Computed values

monoclinic EuCu2Al (C2/m) by r2SCAN => net magnetization 1.80 Bohr magnetons per atom
tetragonal HfRh2Zn (P4/mmm), neutral vacancy on the Rh sublattice, 32-atom cell, from the pure elements by SevenNet-0 (machine-learned potential) => energy of formation 2.18 eV
trigonal MgCdZnSe3 (P3m1), neutral vacancy on the Zn sublattice, 54-atom cell by r²SCAN+D3(BJ)-ATM (remark: doubtful: the moment doesn't fit the electron count, so bands are partly filled on this k-mesh) => net spin magnetization integrated over the cell 1.209 Bohr magnetons, largest atomic spin magnetic moment 0.184 Bohr magnetons
tetragonal SrPtGa6 (P4/mmm), neutral Ga-on-Pt antisite, 32-atom cell by MGGAC (remark: doubtful) => electronic DOS in a window of about ±0.4 eV centered on the Fermi energy 0.239 states/eV per atom
rhombohedral YSc2Pd4In (R-3m), (10-10) surface plane, 4.0 Å film by r2SCAN => ⟨dNN⟩ 2.655 Å, geometric slab thickness excluding atomic radii 3.523 Å, shortest interatomic distance 2.470 Å
α-V2O5 (Pmmn), (100) surface plane, 3.5 Å film by PBEsol => E_surf 0.41 J/m^2
rhombohedral La8SnSb3Te4 (R-3m) by PBEsol => electronic DOS in a window of about ±0.4 eV centered on the Fermi energy 0.429 states/eV per atom
WNi2, (110) surface slab, about 11 Å thick ({111} on the underlying cubic axes) by AM05 => electronic DOS in a window of about ±0.2 eV centered on the Fermi energy 0.737 states/eV per atom
tetragonal MgCd4S3Te2 (I-4m2), (100) surface plane, 8.6 Å film by TM => computed lowest direct band-gap energy E_dir 1.454 eV
tetragonal AuAg2S2 (I4/mmm), (101) surface plane, 7.2 Å film by SCAN+rVV10 => electronic DOS in a window of about ±0.2 eV centered on the Fermi energy 0.505 states/eV per atom
tetragonal Ba2MgAg7 (P-4m2), neutral Mg-on-Ag antisite (site 5 of 5), 30-atom cell by r2SCAN => electronic DOS in a window of about ±0.4 eV centered on the Fermi energy 0.417 states/eV per atom
rhombohedral B5PAs3Sb (R3m) by PET-OMat-S (machine-learned potential) => C44 101.5 GPa, isotropic Poisson ratio (VRH) 0.159, Vickers hardness predicted by an empirical model 16.57 GPa, longitudinal acoustic velocity (polycrystalline average) 7.373 km/s, transverse wave speed cT in a polycrystalline solid 4.696 km/s, elastic Debye temperature θD 631.7 K